1. alpha-Al2O3 in R-3c, Ca on Al's site next to a vacancy of Al: r2SCAN meta-GGA (remark: Ca_Al–v_Al(-1) can rearrange into a lower defect; Ca_Al–v_Al can rearrange into a lower defect; v_Al can rearrange into a lower defect) binding energy (positive if they attract) (Ca_Al(-1) + v_Al(0) → Ca_Al–v_Al(-1)) 0.62 eV